DFT results

When NbWS4 (P-6m2) is calculated with rev-vdW-DF2 (remark: doubtful: it includes the strain energy of another functional's geometry), the formation energy per atom is -1.0 eV per atom. When Hf4Mo2BN (P-3m1) is calculated with LAK (remark: doubtful: it includes the strain energy of another functional's geometry), the formation energy per atom is -0.3 eV per atom. We ran MACE-MPA-0 (machine-learned potential) on CoAl3 (Imm2) and found that its formation energy per atom is -0.2 eV per atom. As measured, CoAl3 (phase not stated) has a formation enthalpy of -36.4 kcal/mol (298 K). We ran PET-OMat-S (machine-learned potential) on HfZr2CN2 (P3m1) and found that its formation energy per atom is -1.6 eV per atom. When Al4TaTi (Amm2) is calculated with LDA, the formation energy per atom is -0.4 eV per atom. We ran SCAN on WIn6O12 (R-3) and found that its formation energy per atom is -1.9 eV per atom. We ran SevenNet-0 (machine-learned potential) on NbTaHfN3 (Imm2) and found that its formation energy per atom is -1.2 eV per atom. We ran optB88-vdW on Ta2S3Se (P3m1) and found that its formation energy per atom is -1.2 eV per atom.